DFT results

At the PBEsol-1/2 level, LiBa3Sc2InAs2O5 [No. 119] shows an excess of the least direct gap over the band gap in PBEsol-1/2 of 0.00 eV.